According to r2SCAN+U+rVV10, CuBF5 (No. 12) has a calculated Eg^dir of 3.38 eV.

According to HSE06 hybrid DFT, MoAs2Te2 (No. 156) has a calculated Eg^dir of 1.41 eV.

At the HSE06 hybrid DFT level, GaIrSi (No. 41) shows a calculated Eg^dir of 0.65 eV.

According to HSE06 hybrid DFT, ScHf2Ir2PtSnBiTe (Cm) has a calculated Eg^dir of 0.80 eV.

According to HSE06 hybrid DFT, Ga3Sc2Nd3O12 garnet (remark: 4f levels left out) has a calculated Eg^dir of 5.05 eV.

According to HSE06 hybrid DFT, SnIn3MgP5 (No. 4) has a calculated Eg^dir of 1.76 eV.

According to HSE06 hybrid DFT, MgBeTe2 (Pna21) has a calculated Eg^dir of 3.24 eV, a mass per unit volume of 4.35 g/cm³ and a ΔE vs. competing phases of 38 meV/atom.

At the HSE06+D3 level, SnBeCu2Te4 (No. 82) shows a calculated Eg^dir of 1.20 eV, a mass per unit volume of 6.17 g/cm³ and a ΔE vs. competing phases of -1 meV/atom.

At the HSE06+D3 level, ZnGa2SnP4 (I-4) shows a calculated Eg^dir of 2.03 eV, a calculated band gap with SOC of 1.88 eV, a mass per unit volume of 4.48 g/cm³ and a ΔE vs. competing phases of 4 meV/atom.

According to HSE06 hybrid DFT, Zn2MgAs2 (No. 142) has a calculated Eg^dir of 1.36 eV.

According to r2SCANh, Ga2AuAgS4 (No. 55) has a calculated Eg^dir of 2.08 eV, a calculated band gap with SOC of 2.02 eV, a mass per unit volume of 5.39 g/cm³ and a ΔE vs. competing phases of 18 meV/atom.

According to HSE06 hybrid DFT, SnGe3Se4 (No. 160) has a calculated Eg^dir of 0.55 eV.